DFT results

- Ca2Cd2SeTe3 (C2, no. 5): r2SCAN+rVV10 volume 37 Å³/atom
- Mg4PdSr (Cmcm, no. 63), interstitial hydrogen atom (H_{i}): r²SCAN binding energy of one added H atom 0.50 eV, volume that one added H atom takes up 0.0 Å³, change of the cell's net moment with one H atom added 0.00 μB
- Cd4SeS3 (Pmn21): derived from HSE06, and from the study of doping limits (r2SCAN+rVV10, against HSE06's band edges) span between the two doping limits 2.92 eV
- Ba3Bi5 (Fdd2, no. 43): r²SCAN density 7.63 g/cm³, energy above competing phases -1 meV/atom, cohesive energy 3.08 eV/atom, states at Fermi level 0.39 per eV per atom
- Zn2Ni3SbO8 (P4332), (100) surface: r²SCAN surface energy 1.2 J/m2
- N8Ti7W(100) surface (Fm-3m, no. 225): r²SCAN adsorption energy of F by r2SCAN -1.926 eV
- Mg3O9Sc4 (R3, no. 146): HSE06 calculated band gap 5.9 eV
- Ga7ScSe20 (Cm, no. 8): rev-vdW-DF2 energy of formation -0.5 eV/atom
- boron nitride (Fmm2, no. 42): r²SCAN electronic permittivity by r2SCAN 3.81; vs measured: BN (cubic, F-43m): electronic permittivity = 4.5 (300 K)
- CrNaO6Si2 (C2/c, no. 15): HSE06 (remark: the magnetic order is undecided) net moment 0.3 μB/atom
- LiV2O4 (Fd-3m), neutral O vacancy: r²SCAN change of the net moment by a vacancy 2.01 μB
- AgMg3Se4 (Pm-3m, no. 221): r2SCAN+rVV10 density 5.08 g/cm³, energy above competing phases 14 meV/atom, cohesive energy 3.55 eV/atom, states at Fermi level 0.16 per eV per atom
- NiPdSi2(011) surface (Pmn21, no. 31), spin polarization neglected: r²SCAN surface energy 1.6 J/m2
- pyrite-type MgSe2 (Pa-3): r²SCAN electronic permittivity by r2SCAN 6.48
- CHf2N (R-3m, no. 166), rich: N: PBEsol surface energy of the lowest termination of the easiest face at the N-rich limit 1.82 J/m², work function of the lowest termination of the easiest face at the N-rich limit 2.91 eV
- MgRhSi(102) surface (Pnma, no. 62): r²SCAN surface energy 1.4 J/m2
- W15InB16 (C2), (113) surface: r²SCAN surface energy 2.1 J/m2
- FeB-type lanthanum monosilicide: r²SCAN density 5.35 g/cm³, energy above competing phases -28 meV/atom, cohesive energy 5.10 eV/atom, states at Fermi level 0.70 per eV per atom; vs measured: density = 5.43 g/cm³ (X-ray)
- Zr5Ga2C3 (R-3m), interstitial Cl: r²SCAN (remark: with one Ga atom pushed out of its site, with the framework broken) binding energy of one added Cl atom 1.80 eV
- AgBa3Sn3 (Imm2, no. 44): r2SCAN+rVV10 net moment 0.0 μB/atom
- silicon dicarbodiimide(100) surface (Pn-3m, no. 224): G0W0@r2SCAN, with the vacuum from r2SCAN (remark: a learned potential puts a cut that couldn't be used 0.38 J/m² lower) electron affinity by G0W0 at the most stable face 2.42 eV, ionisation energy by G0W0 at the most stable face 9.41 eV
- CuSb (Pmma, no. 51): r2SCAN+rVV10 energy of formation 0.1 eV/atom
- GeMn8(010) surface (Fmmm, no. 69): r²SCAN adsorption energy of whole H2O in r2SCAN -0.48 eV
- B6Co21Ta2 (Fm-3m, no. 225): r²SCAN volume 10 Å³/atom
- CdNb2O9Pb3 (Cm, no. 8), neutral vacant oxygen site (Va_{O}): r²SCAN change of the net moment by a vacancy 0.00 μB
- Al3GdNi2 (P6/mmm, no. 191): r²SCAN (remark: the magnetic order is undecided) largest atomic moment 7.15 μB, magnetisation 0.30 T, size of the spin polarisation at Fermi level 21 %, lead of parallel spins over the best other order -9 meV per magnetic atom
- Ce2Ni12P7 (P-6): r²SCAN (remark: the magnetic order is undecided) net moment 0.1 μB/atom
- Bi3WO7 (C2): r2SCAN+rVV10 largest atomic moment 0.36 μB, magnetisation 0.00 T, lead of parallel spins over the best other order -5 meV per magnetic atom
- CuO4Ra2Sc (P4/mmm, no. 123): r²SCAN net moment 0.0 μB/atom
- CoGa3Zr3 (Cmcm, no. 63): r²SCAN largest atomic moment 1.57 μB, magnetisation 0.00 T, size of the spin polarisation at Fermi level 0.00 %, lead of parallel spins over the best other order -29 meV per magnetic atom
- Co2CuGe2 (Pnma, no. 62): r²SCAN shear modulus 58 GPa, Young's modulus 154 GPa
- HfN2Ti (R-3m, no. 166), interstitial gallium atom (Ga_{i}): r²SCAN (remark: with one N atom pushed out of its site, with the framework broken) binding energy of one added Ga atom -8.85 eV